HfZrAs [P6̄2m] by r2SCAN → ε_2 at 0.5 eV excluding the intraband (Drude) term 53, ε_2 at 0.75 eV excluding the intraband (Drude) term 34, ε_2 at 1 eV excluding the intraband (Drude) term 35, ε_2 at 1.25 eV excluding the intraband (Drude) term 28, ε_2 at 1.5 eV excluding the intraband (Drude) term 35, ε_2 at 2 eV excluding the intraband (Drude) term 34
Sc₅CuAl₄ [P4/mmm] by r2SCAN → ε_2 at 0.5 eV excluding the intraband (Drude) term 44, ε_2 at 0.75 eV excluding the intraband (Drude) term 36, ε_2 at 1 eV excluding the intraband (Drude) term 34, ε_2 at 1.25 eV excluding the intraband (Drude) term 25, ε_2 at 1.5 eV excluding the intraband (Drude) term 23, ε_2 at 2 eV excluding the intraband (Drude) term 20
TaRhGe [Pnma] by r2SCAN → ε_2 at 3 eV excluding the intraband (Drude) term 18, ε_2 at 5 eV excluding the intraband (Drude) term 9.9
FeCo₃ [Immm] by r2SCAN → ε_2 at 3 eV excluding the intraband (Drude) term 19, ε_2 at 5 eV excluding the intraband (Drude) term 4.4